formula	system	theory	remark	result
Si-precovered Ru(0001) (11.8 Si per nm²) with adsorbed Si2H6	supercell area of 1.02 nm²	rev-vdW-DF2	this method missed its lab check on clean surfaces; the layer has a lower arrangement that the search missed	Ead (negative = bound) -0.38 eV
BuNH2 adsorbed on bare Mo(110)	coverage 0.89 per nm², intact	r2SCAN+rVV10	this method missed its lab check	energy of adsorption, negative when adsorption is favorable -1.65 eV
SiCl4/C54-TiSi2(001), clean surface	undissociated, 0.64 molecules/nm²	RPA@PBEsol//r2SCAN+rVV10	not checked against measurements; the thin slab distorts; the surface is metastable, as it has a lower form; at best metastable, as a reacted form is lower in r2SCAN+rVV10	energy of adsorption, negative when adsorption is favorable -0.48 eV
MeOH adsorbed on bare monoclinic WO3(001)	undissociated, 0.92 molecules/nm²	rev-vdW-DF2//r2SCAN+rVV10	-	energy of adsorption, negative when adsorption is favorable -1.19 eV